According to HSE06, a defect pair of a missing O atom and a missing Be atom (v_{O}–v_{Be}) in wurtzite BeO (remark: v_Be–v_O(-4) is lower with its parts further apart; v_Be–v_O(-4) may not be converged) has a net spin moment (charge -4) of 0 μB.

According to HSE06, O-site N (N_{O}) in ferroelectric orthorhombic ZrO₂ (4a site at (0.13, 0.43, 0.36)) (remark: further charges may be stable) has a transition level above valence band (+3/+2) of 1.73 eV, a transition level below conduction band (+3/+2) of 3.78 eV, a transition level above valence band (+2/+1) of 1.79 eV, a transition level below conduction band (+2/+1) of 3.72 eV, a transition level above valence band (+1/0) of 1.98 eV and a transition level below conduction band (+1/0) of 3.52 eV.

According to HSE06, a Zn antisite on the Y site (Zn_{Y}) in Y₂ZnO₄ (C2/m) (4i site at (0.11, 0, 0.45)) has a transition level above valence band (+1/-1) of 1.09 eV and a transition level below conduction band (+1/-1) of 3.54 eV.

At the r²SCAN level, a random mixed crystal of Mg₀.₂₃₃Tb₀.₇₆₇S (Fm3̄m) shows a mean nearest neighbour distances (Mg–S) of 2.66 Å and a mean nearest neighbour distances (Tb–S) of 2.77 Å.

According to r²SCAN, Fe₇Co(0 1 3) surface (Immm) (terminated by half a layer of Fe over Fe, Fe, Fe and Co) has an outer atoms move out from slab middle (Fe) of -0.11 Å.

At the HSE06 level, a random mixed crystal of Ba₂V₀.₅As₁.₅O₇ (P1̄) shows a computed band gap of 5.3 eV.

At the r²SCAN level, IrCuZn₂(0 0 1) surface (P4/mmm) (terminated by half a layer of Zn over IrCu) shows a surface energy of 1.9 J/m².

According to r²SCAN, Pd₅AgP(1 0 1) surface (P4/mmm) (terminated by Pd over Pd and Pd) has a work function of 4.6 eV.